DFT results

MgO2Zn in Cm, monoclinic, +4.5% shear deformation between [100] and [010]
functional: rigid-ion Morse (force field)
strain energy: 3.013 meV atom⁻¹
τ_shear: 1.813 GPa

HfZrNb2N4 in P2/m, -1.6% biaxial strain in the (001) plane
functional: PBEsol
lattice constant a: 5.350 Å
unit cell dimension b: 3.100 Å
c-axis length: 5.524 Å
ρ_calc: 9.805 g/cm3
avg. NN distance rNN: 2.204 Å
minimum first-shell distance around Hf: 2.197 Å

CMo3N3Ti in P3m1, trigonal, ε_biax = -1.5% in the (11-20) plane
functional: SevenNet-0 (machine-learned potential)
cell volume per atom: 10.1 Å³/atom

In4SSe3 in P3m1, trigonal
functional: LDA
calculated smallest valence-to-conduction band gap at the same k-point: 0.254 eV

Ba2O6SnZr in P4/mmm, tetragonal, +3.6% equibiaxial strain in (110), other strain components zero
functional: PBEsol
remark: without LO-TO splitting
highest-frequency Γ mode without LO–TO splitting: 696 1/cm

MgZn3O4 in P3m1, -2% uniaxial strain along [0001]
functional: PBE
mean ε_trans: 0.630 %

VI2 in P-3m1
functional: LDA (VWN)
magnetic moment per atom: 1.00 μ_B/atom

Ge4N8SiSn in C2/m, monoclinic
functional: PET-OMAD-S (machine-learned potential)
formation enthalpy: -0.22 eV/atom